Computed values

DFT (PBEsol) run on Ir2Co5 (No. 12), (001) surface plane, thickness t = 11.2 Å finished: vacuum work function = 4.79 eV
DFT (PBEsol) run on TaNb2Mo5 (No. 139), (100) surface plane, thickness t = 4.5 Å finished: vacuum work function = 4.50 eV
DFT (PBEsol) run on Y6PdCu5 (No. 65), (010) surface plane, thickness t = 7.3 Å finished: vacuum work function = 3.26 eV
DFT (PBEsol) run on HfNb2WN4 (P-6m2), (11-20) surface, 7.4 Å film finished: vacuum work function = 4.06 eV
GAM run on Ni3InAl2 (No. 123), (110) surface plane, thickness t = 8.3 Å finished: vacuum work function = 4.47 eV
hybrid DFT (HSE06) run on Sr2Pd2Bi3, (100) surface slab, slab thickness of about 11 Å, indexed in the ordered cell, Bi atoms nearest the surface replaced with As finished: vacuum work function = 2.99 eV
DFT (r2SCAN) run on Zr3CoBi (P21/m), (100) surface, 13.5 Å film finished: vacuum work function = 3.66 eV
hybrid DFT (HSE06) run on IrIn3 (No. 62), (110) surface plane, thickness t = 13.9 Å finished: vacuum work function = 4.19 eV
DFT (PBEsol) run on B2 ScAu, (110) surface plane, thickness t = 14.2 Å finished: vacuum work function = 3.71 eV
DFT (PBEsol) run on Hf3Cu4Si2 (No. 189), (10-10) surface plane, thickness t = 21.6 Å finished: vacuum work function = 3.60 eV
hybrid DFT (HSE06) run on Ag2Zn2Sn (No. 127), (100) surface plane, thickness t = 11.8 Å finished: vacuum work function = 4.21 eV
HSE12s run on Sc3PtZn3Si2 (No. 189), (10-10) surface plane, thickness t = 11.3 Å finished: vacuum work function = 3.33 eV